First-principles data

crystal & case & theory & remark & result \\
\hline
Zn+W co-substituted Hf0.5Zr0.5O2 with the tetragonal P42/nmc structure (cation-site fractions: 6.25% Zn, 6.25% W) & cell and ions relaxed to zero stress, single Hf14Zr14Zn2W2O64 SQS cell & DFT (PBEsol) & the same calculation in r2SCAN+rVV10 missed its lab check; the tetragonal cell is distorted, and is tetragonal only on average; the cell is held, and may deform if free; linear only in small fields; functionals disagree widely & mean static k value at fixed strain 33.6; smallest principal value of ε_r^S (static) 20.2; intermediate principal static κ at fixed strain 35.2; largest principal static dielectric constant at fixed strain 45.3 \\
defective CaTiO3 in the perovskite structure with 1 O vacancy and 2 Ti-site Er per 8 f.u. & most favorable arrangement found, cell and ions relaxed, space group P1, pseudo-cubic axes with a ≤ b ≤ c, monodomain fixed-strain response at 0 K & DFT-LDA & the same calculation in r2SCAN+rVV10 missed its lab check; the cell is polar, so this may be a frozen ferroelectric's response; r2SCAN+rVV10 overestimates undoped CaTiO3's permittivity & average static permittivity ⟨ε_s⟩ 36.9; static dielectric constant along a 41.6; static κ along the b axis 46.2; static ε_r along c 22.9 \\
Hf0.5Zr0.5O2 with the monoclinic P21/c structure and dual cation substitution by Sr (6.25%) and Nb (12.5%) & cell and ions relaxed to zero stress, single Hf13Zr13Nb4Sr2O64 SQS cell & r²SCAN+rVV10 & - & mean static k value at fixed strain 20.5; smallest principal value of ε_r^S (static) 16.3; intermediate principal static κ at fixed strain 21.9; largest principal static dielectric constant at fixed strain 23.2 \\
tetragonal (P42/nmc) Hf0.5Zr0.5O2:Sc,Cl with Sc at a cation-site fraction of 6.25% and Cl at an anion-site fraction of 3.12% & cell and ions relaxed to zero stress, single Hf15Zr15Sc2O62Cl2 SQS cell & r²SCAN+rVV10 & this method missed its lab check; the tetragonal cell is distorted, and is tetragonal only on average & mean static k value at fixed strain 30.5; smallest principal value of ε_r^S (static) 20.7; intermediate principal static κ at fixed strain 33.5; largest principal static dielectric constant at fixed strain 37.3 \\
polar orthorhombic (Pca21) ZrO2 with Ca on 3.12% of the cation sites and W on 3.12% of the cation sites & stress-free, one quasi-random Zr30CaWO64 cell & HSE06 hybrid DFT & - & mean static k value at fixed strain 26.0; clamped static relative permittivity along a (long axis) 21.5; static relative permittivity ε_r along the b axis at constant strain 28.0; ε_c at fixed strain (static, polar axis) 28.6 \\
NaCl-type CaO with 1 Mg substituted for Ca per 16 formula units & stress-free, space group Im-3m, pseudocubic axes a ≤ b ≤ c, single domain at 0 K and fixed strain & DFT (PBEsol) & the same calculation in r2SCAN+rVV10 missed its lab check & average static permittivity ⟨ε_s⟩ 17.4; static dielectric constant along a 17.4; static κ along the b axis 17.4; static ε_r along c 17.4 \\
tetragonal (P42/nmc) Hf0.5Zr0.5O2 with Gd on 6.25% of the cation sites, Ti on 3.12% of the cation sites and compensating vacancies on 1.56% of the O sites & stress-free, one quasi-random Zr15Hf14Gd2TiO63 cell & r²SCAN+rVV10 & this method missed its lab check & mean static k value at fixed strain 40.3; smallest principal value of ε_r^S (static) 21.5; intermediate principal static κ at fixed strain 47.1; largest principal static dielectric constant at fixed strain 52.3 \\
monoclinic (P21/c) ZrO2 with Mg on 6.25% of the cation sites and Mo on 6.25% of the cation sites & stress-free, one quasi-random Zr28Mg2Mo2O64 cell & r2SCAN meta-GGA & - & mean static k value at fixed strain 22.0; smallest principal value of ε_r^S (static) 17.4; intermediate principal static κ at fixed strain 23.5; largest principal static dielectric constant at fixed strain 25.1 \\
Sr+Nb co-substituted ZrO2 with the tetragonal P42/nmc structure (cation-site fractions: 6.25% Sr, 12.5% Nb) & cell and ions relaxed to zero stress, single Zr26Nb4Sr2O64 SQS cell & r²SCAN+rVV10 & this method missed its lab check; the tetragonal cell is distorted, and is tetragonal only on average; linear only in small fields & mean static k value at fixed strain 40.6; smallest principal value of ε_r^S (static) 19.6; intermediate principal static κ at fixed strain 47.9; largest principal static dielectric constant at fixed strain 54.4 \\
tetragonal (P42/nmc) ZrO2 with Se on 3.12% of the anion sites & stress-free, Zr32O62Se2 cell & HSE06 hybrid DFT & the same calculation in r2SCAN+rVV10 missed its lab check; the tetragonal cell is distorted, and is tetragonal only on average; the cell is held, and may deform if free & mean static k value at fixed strain 32.2; smallest principal value of ε_r^S (static) 20.6; intermediate principal static κ at fixed strain 35.4; largest principal static dielectric constant at fixed strain 40.7 \\
Ga-doped m-Hf0.25Zr0.75O2 (P21/c), 12.5 cat% Ga, with 3.12% compensating O vacancies & cell and ions relaxed to zero stress, single Zr21Hf7Ga4O62 SQS cell & r2SCAN meta-GGA & - & mean static k value at fixed strain 18.7; smallest principal value of ε_r^S (static) 16.4; intermediate principal static κ at fixed strain 19.0; largest principal static dielectric constant at fixed strain 20.8 \\
polar o-ZrO2 co-doped on the cation sublattice with Ge (6.25%) and Ti (6.25%) & cell and ions relaxed to zero stress, single Zr28Ge2Ti2O64 SQS cell & DFT-LDA & linear only in small fields & mean static k value at fixed strain 29.7; clamped static relative permittivity along a (long axis) 21.8; static relative permittivity ε_r along the b axis at constant strain 32.3; ε_c at fixed strain (static, polar axis) 35.1 \\
defective BaZrO3 in the perovskite structure with 1 O vacancy and 1 Zr-site Ca per 8 f.u. & minimum-energy configuration among those sampled, fully optimized, Pm symmetry, a ≤ b ≤ c in pseudocubic notation, monodomain, clamped-cell response at 0 K & r²SCAN+rVV10 with PBEsol's Born charges and ε∞ & this method missed its lab check; the cell is polar, so this may be a frozen ferroelectric's response & average static permittivity ⟨ε_s⟩ 41.8; static dielectric constant along a 44.3; static κ along the b axis 40.1; static ε_r along c 41.0 \\
perovskite PbTiO3 & (110) film at +2% biaxial strain, space group P1, pseudocubic axes a ≤ b, single domain at 0 K and fixed strain & DFT-LDA & the same calculation in r2SCAN+rVV10 missed its lab check; the cell is polar, so this may be a frozen ferroelectric's response; one mode may be slightly unstable & average static permittivity ⟨ε_s⟩ 231; out-of-plane ε(0) 148; static dielectric constant along a 248; static κ along the b axis 169; static ε_r along c 276 \\
NaCl-type MgO with 2 Zn substituted for Mg per 16 formula units & one quasi-random cell, stress-free, space group Fmmm, pseudocubic axes a ≤ b ≤ c, single domain at 0 K and fixed strain & DFT-LDA & the same calculation in r2SCAN+rVV10 missed its lab check; r2SCAN+rVV10 misses the rise in permittivity seen in real (Be,Mg)O films & average static permittivity ⟨ε_s⟩ 10.6; static dielectric constant along a 10.6; static κ along the b axis 10.6; static ε_r along c 10.6 \\
tetragonal (P42/nmc) phase of Hf0.5Zr0.5O2 doped with Pr on 18.8% of cation sites, with 4.69% of the O sites vacant for charge compensation & cell and ions relaxed to zero stress, single Hf13Zr13Pr6O61 SQS cell & DFT-LDA & the same calculation in r2SCAN+rVV10 missed its lab check; the tetragonal cell is distorted, and is tetragonal only on average; the cell is held, and may deform if free; nearer to cubic than to tetragonal & mean static k value at fixed strain 27.3; smallest principal value of ε_r^S (static) 24.7; intermediate principal static κ at fixed strain 27.2; largest principal static dielectric constant at fixed strain 29.9 \\